Computed values

[MACE-MPA-0 (machine-learned potential)] rhombohedral Ba₄AsO₆ (space group R3̄c, #167): lowest ω_opt(Γ) (< 0 if imaginary) = -228.8 cm⁻¹
[PET-MAD-S 1.6+D3(BJ) (machine-learned potential)] rhombohedral ordered Mg₀.₂₅Zn₀.₇₅Se₀.₂₅Te₀.₇₅ (space group R3m, #160): lowest ω_opt(Γ) (< 0 if imaginary) = 32.38 cm⁻¹
[HSE06 hybrid DFT] Mg2GaN (space group R-3m): lowest ω_opt(Γ) (< 0 if imaginary) = 46.52 cm⁻¹
[rev-vdW-DF2] orthorhombic SiSe2 (space group Ibam), +3% biaxial strain in the (001) plane, other dimensions held: lowest ω_opt(Γ) (< 0 if imaginary) = 43.73 cm⁻¹
[GGA-PBEsol] YPd2Pb2 (space group I4/mmm): lowest ω_opt(Γ) (< 0 if imaginary) = -56.90 cm⁻¹, optical reflectivity at a wavelength of 589 nm = 45.21 %, n(589 nm) = 2.587, imaginary refractive index (589 nm) = 2.454, n(193 nm) = 1.005, imaginary refractive index (193 nm) = 2.127
[GGA-PBEsol] Ta3RhFe2Al3 (space group P-62m): lowest ω_opt(Γ) (< 0 if imaginary) = 91.26 cm⁻¹
[GGA-PBEsol] tetragonal Hf₈Mo (space group I4/mmm, #139): lowest ω_opt(Γ) (< 0 if imaginary) = -47.27 cm⁻¹
[GGA-PBEsol] trigonal Hf₇W₆O₃₀ (space group P3, #143): lowest ω_opt(Γ) (< 0 if imaginary) = 42.61 cm⁻¹
[PET-OMat-S (machine-learned potential)] orthorhombic CuRhAl₄ (space group Cmmm, #65): lowest ω_opt(Γ) (< 0 if imaginary) = -95.20 cm⁻¹
[EAM (force field)] tetragonal W₂Cu₅Pt₇Au₂ (space group I4̄2m, #121): lowest ω_opt(Γ) (< 0 if imaginary) = 59.07 cm⁻¹
[rVV10] monoclinic C₆H₆BrN (space group P2₁/m, #11), at p = 6 GPa: lowest ω_opt(Γ) (< 0 if imaginary) = 41.92 cm⁻¹
[SevenNet-0 (machine-learned potential)] monoclinic Na₅BiO₅ (space group C2/m, #12): lowest ω_opt(Γ) (< 0 if imaginary) = 98.86 cm⁻¹